Computed values

formula	space group	theory	remark	energy of formation [eV/atom]
Sr2MnZnO2S2	Cm	r2SCAN+rVV10	doubtful: it includes the strain energy of another functional's geometry	-2.17
Nb₂Mo₂CN₃	P3m1	RPA@r2SCAN	-	-0.65
silver aluminum gallium oxide (Ag₃AlGa₂O₆)	C2/m	DFT-PBEsol	-	-1.53
InB3N4	P-43m	DFT-PBEsol	-	-0.35